DFT results

Compound; Space group; System; Functional; Remark; Result
GaMnPd2; Fm-3m, No. 225; -; TPSS; -; calculated energy gap 0.00 eV
Ag2Au5V; I4/mmm, No. 139; -; HSE; doubtful: it includes the strain energy of another functional's geometry; heat of formation -0.11 eV per atom
Ag3Mn3S8V; R-3m, No. 166; under biaxial strain of +0.75% in the (0001) plane; PBEsol+DMFT; -; "maximum long-time d-shell magnetic moment in the paramagnetic phase 3.562 Bohr magnetons; largest instantaneous d-shell moment m_inst 3.746 Bohr magnetons"
HfTi3Co2Au2; Cm; at 5 GPa; r²SCAN; -; "lattice constant a 10.75 Å; b 8.454 Å; lattice parameter c 6.089 Å; ρ 11.29 g/cm^3; mean nearest-neighbor separation 2.460 Å; min. Au–1NN distance 2.685 Å"
ordered AlP0.4As0.2Sb0.4; Cm, No. 8; -; r²SCAN; -; heat of formation -0.49 eV per atom
C3H5AuClN; P21/m, No. 11; -; rVV10; -; cell volume per atom 12.1 Å³/atom
Ag4O5Te; I4/m, No. 87; -; PET-OMAD-S (machine-learned potential); -; "G_VRH 31.73 GPa; VRH-averaged elastic modulus E 85.48 GPa; C11 114.6 GPa; C12 57.58 GPa; C13 80.02 GPa; C33 237.7 GPa"
AuSnZr; Pnma, No. 62; -; r²SCAN; -; cell volume per atom 20.7 Å³/atom